previously adsorbate-free (110) face of rutile-structure GeO<sub>2</sub> in which 2 fluorine atoms take the place of each of 5.6 oxygen atoms per nm², A = 1.07 nm² per surface cell; r2SCAN+rVV10 (remark: from a provisional projection; sensitive to the slab's thickness); F-Ge ICOHP (avg.), added F attached to 2 Ge: -4.56 eV; mean ICOBI per F–Ge bond, added F with 2 Ge neighbours: 0.38